First-principles data

Formula & System & Functional & Remark & Result \\
\hline
cyclo[CH(SiH2)CHCHCHCH] adsorbed on Si-terminated MnP-type RhSi(011) (axes b < a < c) & - & r²SCAN+rVV10//rev-vdW-DF2 & the same calculation in rev-vdW-DF2 missed its lab check & formation energy (against SiH4(g), CH4(g) and H2(g)) 3.93 eV \\
CH₃CHC/Ir(211) & - & optB88-vdW//rev-vdW-DF2 & the same calculation in rev-vdW-DF2 missed its lab check & formation energy (against CH4(g) and H2(g)) 1.81 eV \\
Hf(N(CH3)2)2(NH3) adsorbed on Hf/N-terminated HfN(100) & - & RPBE//rev-vdW-DF2 & the same calculation in rev-vdW-DF2 missed its lab check; the program warned about an electronic state & formation energy (against Hf(s), CH4(g), NH3(g) and H2(g)) 3.26 eV \\
interstitial oxygen in amorphous indium gallium zinc oxide (In:Ga:Zn = 1:2:1) & at a site where it rests at charge 0 as a peroxide ion, with O bonded to Ga at 1.89 Å, Zn at 2.09 Å, and O bonded to Zn at 2.03 Å, In at 2.16 Å, Fermi level at the conduction band minimum, against ½O2 & HISS & a learned potential made the glass; not checked against measurements, and a related check on crystals missed; one site in one model & formation energy (charge 0) 0.77 eV; formation energy (charge -2) -2.22 eV \\
WF adsorbate on the silicon-terminated (112) face of tetragonal-phase WSi₂ & - & optB88-vdW//rev-vdW-DF2 & the same calculation in rev-vdW-DF2 missed its lab check & formation energy (against W(s), HF(g) and H2(g)) -0.88 eV \\
O interstitial in amorphous In-Zn-O (In:Zn = 2:1) & at a site where it rests at charge 0 as a peroxide ion, with O bonded to In at 2.20 Å, In at 2.26 Å, and O bonded to In at 2.18 Å, In at 2.26 Å, In at 2.31 Å, Fermi level at the conduction band minimum, against ½O2 & HSE06 & a learned potential made the glass; not checked against measurements, and a related check on crystals missed; a single hole may be bound too weakly; one site in one model & formation energy (charge -1) 0.63 eV \\
chlorine substituting for oxygen in amorphous gallium zinc oxide with Ga:Zn = 2:1 & O site, d(Ga–O) = 1.86, 1.92, 2.02 Å in the defect-free cell, E_F = E_CBM, chemical potentials from ½Cl₂ and ½O₂ & HSE06 (relaxed in HSE06) & a learned potential made the glass; not checked against measurements; one site in one model & formation energy (charge +1) 2.45 eV; formation energy (charge -1) 2.47 eV \\
CH₂OH on Al-terminated Al₃Ti(110) & - & r²SCAN+rVV10//rev-vdW-DF2 & the same calculation in rev-vdW-DF2 missed its lab check & formation energy (against CH4(g), H2O(g) and H2(g)) 1.05 eV \\
one added water molecule (whole or as two hydroxyls) in amorphous Ga-Zn oxide (Ga:Zn = 5:1) & at a site beside a void where it rests at charge 0 as two hydroxyls, with O bonded to Ga at 1.91 Å, Zn at 2.08 Å, and O bonded to Ga at 1.95 Å, Zn at 2.08 Å, Ga at 2.09 Å, Fermi level at the conduction band minimum, against water vapour & HISS & a learned potential made the glass; not checked against measurements, and a related check on crystals missed; without dispersion; one site in one model & formation energy (charge 0) -0.62 eV \\
oxygen interstitial (O_i) in amorphous Ga₂O₃ & mean over 8 sites with 3 Ga around the defect's anion, Fermi level at the conduction band minimum, against ½O2 & HSE06 & a learned potential made the glass; not checked against measurements, and a related check on crystals missed & formation energy (charge -2) -2.18 eV \\
Ni(CH₂CHCH) adsorbed on the Al/Ni-terminated NiAl(110) surface & - & optB88-vdW//rev-vdW-DF2 & the same calculation in rev-vdW-DF2 missed its lab check & formation energy (against Ni(s), CH4(g) and H2(g)) 3.83 eV \\
an interstitial O2 molecule in amorphous In-Ga-Zn oxide (In:Ga:Zn = 2:1:1) & at a site beside a void where it rests at charge 0 as a triplet O2 molecule, with O bonded to no metal, and O bonded to no metal, Fermi level at the conduction band minimum, against O2 gas & r2SCAN & a learned potential made the glass; not checked against measurements, and a related check on crystals missed; without dispersion; one site in one model & formation energy (charge 0) -0.17 eV; formation energy (charge -1) -0.32 eV \\
O interstitial in amorphous In-Zn-O (In:Zn = 1:3) & at a site where it rests at charge 0 as a peroxide ion, with O bonded to Zn at 1.94 Å, Zn at 2.09 Å, In at 2.42 Å, and O bonded to Zn at 2.01 Å, In at 2.16 Å, Zn at 2.50 Å, Fermi level at the conduction band minimum, against ½O2 & DD-PBE0 & a learned potential made the glass; not checked against measurements, and a related check on crystals missed; one site in one model & formation energy (charge 0) 0.89 eV; formation energy (charge -2) -0.45 eV \\
CH₃C(C)CHC(CH₂)CH₂/Ru(101̄5) & - & RPBE//rev-vdW-DF2 & the same calculation in rev-vdW-DF2 missed its lab check & formation energy (against CH4(g) and H2(g)) 7.20 eV \\
molecular N₂ trapped interstitially in an amorphous In/Ga/Zn oxide, In:Ga:Zn = 5:1:6 & void-adjacent site, q = 0 geometry: N₂ molecule, no metal bond on one N, d(N–In) = 2.57 Å for the other, E_F = E_CBM, referenced to gas-phase N₂ & HSE06 & a learned potential made the glass; not checked against measurements; without dispersion; one site in one model & formation energy (charge 0) 1.50 eV \\
CH₃C(CH₂)CH₂ on Si-terminated Mo₃Si(110) & - & r²SCAN+rVV10//rev-vdW-DF2 & the same calculation in rev-vdW-DF2 missed its lab check & formation energy (against CH4(g) and H2(g)) 3.16 eV \\
CH₂CNHC/Co(0001) & - & r²SCAN+rVV10//rev-vdW-DF2 & the same calculation in rev-vdW-DF2 missed its lab check & formation energy (against CH4(g), NH3(g) and H2(g)) 5.01 eV \\
N(CH3)2 adsorbed on Al-terminated RuAl(100) & - & RPBE//rev-vdW-DF2 & the same calculation in rev-vdW-DF2 missed its lab check & formation energy (against CH4(g), NH3(g) and H2(g)) 1.80 eV \\
nitrogen substituting for oxygen in amorphous indium zinc oxide with In:Zn = 1:1 & O site originally coordinated by three Zn (1.93, 1.95, 2.18 Å) and one In (2.05 Å), E_F at the CBM, relative to ½N₂ and ½O₂ & HISS & a learned potential made the glass; not checked against measurements, and a related check on crystals missed; a single hole may be bound too weakly; one site in one model & formation energy (charge 0) 5.03 eV \\
Ta(CH₃C(CH₂)CH₃)F₄ adsorbate on the Al-terminated Al₃Ta(110) slab & - & r²SCAN+rVV10//rev-vdW-DF2 & the same calculation in rev-vdW-DF2 missed its lab check & formation energy (against Ta(s), CH4(g), HF(g) and H2(g)) -3.59 eV \\
CH₃C(O)CC(CH)O/Mo(110) & - & r²SCAN+rVV10//rev-vdW-DF2 & the same calculation in rev-vdW-DF2 missed its lab check & formation energy (against CH4(g), H2O(g) and H2(g)) 3.84 eV \\
silicon vacancy (V_Si) in the vicinity of the Si(001)-HfO₂ interface & 4.6 Å into the Si from interface 1, the upper (001) face of Si against HfO2, at a site bonded to 4 Si, Fermi level at the VBM of Si, against Si & HISS & one site in one model; the defect moves or rebonds away from this site; not checked against measurements & formation energy (charge 0) 2.89 eV; formation energy (charge -2) 5.63 eV \\
F interstitial in amorphous In-Ga-O (In:Ga = 1:1) & fluoride site at q = -1, bond lengths F–In 2.17 and 2.62 Å, F–Ga 2.24 Å, E_F at the CBM, referenced to ½F₂ & HSE06 & a learned potential made the glass; not checked against measurements; one site in one model; includes a lasting rearrangement of the glass & formation energy (charge -1) -2.88 eV \\
N on O's site in amorphous InGaZnO4 (cooled at 3 K/ps) & at an O site originally bonded to Ga at 1.88 Å, Zn at 2.02 Å, Zn at 2.10 Å, In at 2.29 Å, Fermi level at the conduction band minimum, against ½N2 and ½O2 & HSE06 & a learned potential made the glass; not checked against measurements, and a related check on crystals missed; a single hole may be bound too weakly; one site in one model & formation energy (charge 0) 4.56 eV \\
molecular N₂ trapped interstitially in an amorphous In/Ga/Zn oxide, In:Ga:Zn = 4:2:3 & at a site beside a void where it rests at charge 0 as an N2 molecule, with N bonded to Zn at 2.42 Å, and N bonded to Zn at 2.27 Å, Fermi level at the conduction band minimum, against N2 gas & r2SCAN & a learned potential made the glass; not checked against measurements; without dispersion; one site in one model & formation energy (charge 0) 1.31 eV \\
Ta(HBr)NBr2 adsorbed on N-terminated ε-TaN(10-11) & - & rev-vdW-DF2 & this method missed its lab check; some starts fell apart, so it may be short-lived & formation energy (against Ta(s), HBr(g), NH3(g) and H2(g)) -5.67 eV \\
interstitial H near the SiO₂/Si₀.₇₅Ge₀.₂₅(110) interface, with Si₀.₇₅Ge₀.₂₅ strained to match Si & 0.1 Å into the Si0.75Ge0.25 from interface 2, bonded to 1 O at charge +1, bonded to 1 Si at charge -1, Fermi level at the VBM of Si0.75Ge0.25, against H2 molecules & HSE06 & one site in one model; its depth differs with its charge; not checked against measurements & formation energy (charge +1) 0.58 eV \\
CHC* on O-precovered Rh(111), 7.9 O nm⁻² & simulation cell of 1.01 nm² in the surface plane & r²SCAN+rVV10//rev-vdW-DF2 & the same calculation in rev-vdW-DF2 missed its lab check on clean surfaces; the layer rearranges into a higher form than its reference, and a lower one may exist; the search may have missed a lower arrangement of the layer; the slab's lower magnetic state isn't used & formation energy (against CH4(g) and H2(g)) 3.91 eV; change in adsorption energy from the clean surface (positive if weaker) 1.34 eV \\
surface-bound Co(CH₃CH(CH₃)NC(CH₂)NCH(CH₃)CH₃) on CoSi₂ (111), Si-terminated & - & rev-vdW-DF2 & this method missed its lab check & formation energy (against Co(s), CH4(g), NH3(g) and H2(g)) 5.73 eV \\
oxygen interstitial (O_i) in amorphous In₂O₃ & at a site where it rests at charge 0 as a peroxide ion, with O bonded to In at 2.13 Å, and O bonded to In at 2.11 Å, In at 2.17 Å, Fermi level at the conduction band minimum, against ½O2 & HISS & a learned potential made the glass; not checked against measurements, and a related check on crystals missed; one site in one model; includes a lasting rearrangement of the glass & formation energy (charge -2) -0.76 eV \\
CHOH on Si-terminated C54-TiSi₂(111) & - & optB88-vdW//rev-vdW-DF2 & the same calculation in rev-vdW-DF2 missed its lab check & formation energy (against CH4(g), H2O(g) and H2(g)) 1.83 eV \\
SiH₂N(CH₃)₂ on Si-terminated TaSi₂(101̄2) & - & r²SCAN+rVV10//rev-vdW-DF2 & the same calculation in rev-vdW-DF2 missed its lab check & formation energy (against CH4(g), NH3(g), SiH4(g) and H2(g)) -0.02 eV \\